With r²SCAN+U, we obtain for the (1 0 1) Cs2V5O13 surface (#107) (terminated by half a layer of O, with O beneath, from the bulk band edges) an electron affinity of 4.16 eV.